Task: estimate the LAK on r2SCAN geometries result for an H atom (of a hydroxyl; nearest O at 0.978 and 2.04 Å; its O has In at 2.19 Å (which has 5 O), In at 2.25 Å (5 O), In at 2.54 Å (6 O)) at interstitial H (charge +1; as a hydroxyl; nearest metals In at 2.6 Å, In at 2.6 Å, In at 2.6 Å, In at 3.1 Å and In at 3.5 Å) in In₂O₃ with an amorphous structure (remark: such values missed their lab check, which had only other elements; a learned potential made the glass).
Answer: quadrupole coupling C_Q of ²H 0.260 MHz and field-gradient asymmetry η 0.07

Q: What does r2SCAN with semicore states give for an O atom (bonded to 2 In and 1 Zn at 1.94 to 2.08 Å) in amorphous InGaZnO4 (cooled at 3 K/ps) (defect-free, quenched sample 2) (remark: such values missed their lab check; a learned potential made the glass)?
A: The quadrupole coupling C_Q of ¹⁷O is 5.04 MHz.

Task: estimate the CCSD(T)-corrected RPA+rSE//r2SCAN+rVV10 result for Si(100)-(2×1) with one OH and one H on each dimer (OH all on the same side of the row) and adsorbed PH₃ (coverage 0.85 per nm², intact) (remark: not checked against measurements).
Answer: adsorption energy (negative if bound) -0.31 eV

Task: estimate the RPBE ΔSCF on r2SCAN+rVV10 geometries result for a surface Ru atom (bonded to 4 H and 9 Ru; 0.1 Å above the adsorbate-free surface's top heavy atom) beside intact adsorbed O3 on H/Ru(0001) (1 ML, fcc hollow) (coverage 0.99 per nm²) (remark: at best metastable, as a reacted form is lower; a bond of the surface opens).
Answer: core-level Ru 3d5/2 binding energy (from the Fermi level, calibrated to one measured line) 279.99 eV and core-level Ru 3d5/2 binding-energy shift (relative to the substrate's own line) -0.01 eV

Task: estimate the RPBE//rev-vdW-DF2 result for the transfer of CH₃ from adsorbed Si(CH₃)₃(OC(CF₃)(CHC(CF₃)(O))) to the Ir(111) surface to leave adsorbed Si(CH₃)₂(OC(CF₃)(CHC(CF₃)(O))) (remark: not checked against measurements).
Answer: reaction energy (each species adsorbed separately) -0.65 eV

Task: estimate the r2SCAN-D4//PBE0-D3(BJ) result for the gas-phase reaction InMe2Cl + HF → InMeFCl + CH4 (remark: not checked against measurements).
Answer: reaction enthalpy at 298 K -90.6 kJ/mol

Q: What does DD-PBE0 give for a-In-Ga-Zn-O (In:Ga:Zn = 3:1:1) containing an O_i defect (at a site where it rests at charge 0 as a peroxide ion, with O bonded to In at 2.26 Å, In at 2.29 Å, In at 2.31 Å, and O bonded to In at 2.27 Å, In at 2.28 Å) (remark: a learned potential made the glass; not checked against measurements, and a related check on crystals missed; one site in one model)?
A: The transition level below conduction band (0/-2) is 0.51 eV and the transition level above valence band (0/-2) is 2.27 eV.

Q: What does DD-RSH-CAM give for Ce at the Li position (CeLi) in trigonal LN (remark: less sure for a partly filled d or f shell; the carriers may be the host's own; a charge may not be stable; not checked against measurements)?
A: The transition level above valence band (+4/+3) is 1.52 eV and the transition level below conduction band (+4/+3) is 4.77 eV.

Q: What does RPBE//r2SCAN+rVV10 give for the etch step (*O)SiF3 + PF5(g) → *OPF4 + SiF4(g) (PF5 breaking the last Si-O back bond; once the site has reacted with 1 HF) on (0001)-oriented α-quartz (SiO₂) with 9.7 × 10¹⁴ geminal surface hydroxyls per cm² (1.44 nm² cell) (remark: not checked against measurements; other bonds change too)?
A: The reaction energy (from the separated reactants to the separated products) is 0.04 eV and the reaction energy (from the separated reactants to the adsorbed products, before desorption) is 3.74 eV.

Task: estimate the HSE06 (partly with r2SCAN force constants) + T-matrix result for Pd on Ga's site in zinc-blende GaAs (F-43m) (charge -1) (remark: not checked against measurements; the defect's scattering is probably a little low; a weak resonance can come from the cell's size; rough, as its electronic state depends on the k-points; rough, as an atom is too loosely held to be harmonic; the force constants are rough).
Answer: resonant phonon-scattering frequency 0.74 THz

Q: What does ωB97M(2)//PBE0-D3(BJ) give for the gas-phase reaction HfCl2(NH2)2 → HfCl2(NH2) + NH2 (remark: not checked against measurements)?
A: The bond dissociation enthalpy at 298 K is 445.2 kJ/mol.

Task: estimate the r2SCAN result for a Zn atom (neighbours O at 1.97, 1.99, 2.04 and 2.11 Å; nearest metal In at 3.13 Å; 3.66 Å from the defect) at an O vacancy (charge +2; the missing O was bonded to 3 In; nearest metals In at 1.9 Å, In at 2.1 Å, In at 2.6 Å, Zn at 2.9 Å and Zn at 3.3 Å) in amorphous In-Zn-O with In:Zn = 1:1 (remark: not checked against measurements; a learned potential made the glass; without the cell's charged background, about 0.2 eV higher per unit of positive charge; with the core hole its sign may differ).
Answer: initial-state Zn 1s binding-energy shift (relative to its element's mean in the defect-free film) 0.56 eV and initial-state Zn 1s binding-energy shift (relative to the same atom without the defect) 0.39 eV